DFT results

Ca₃HgO₁₂Ti₄ (space group P2₁/m, monoclinic)
functional: HSE06, on the structure from r²SCANh, of the electrons alone, at long wavelengths
refractive index from the HSE06 hybrid functional: 2.309
HSE06 birefringence: 0.041

AlBiMgS₄ (space group P4/nnc, tetragonal)
functional: HSE06, on the structure from r²SCAN, of the electrons alone, at long wavelengths
refractive index from the HSE06 hybrid functional: 2.591
HSE06 birefringence: 0.352

O₇PbTi₃ (space group I4̄m2, tetragonal)
functional: HSE06, on the structure from r²SCANh, of the electrons alone, at long wavelengths
refractive index from the HSE06 hybrid functional: 2.467
HSE06 birefringence: 0.118